rhombohedral InGaO3 (space group R-3, #148), neutral indium vacancy defect (VIn), 40 atoms per supercell, pure elements as reference by SevenNet-l3i5 (machine-learned potential) => formation energy 7.58 eV
monoclinic Y2TaNbO8 (space group C2, #5), neutral yttrium vacancy defect (VY) (site 1 of 2), 24 atoms per supercell, pure elements as reference by GGA-PBEsol => formation energy 14.85 eV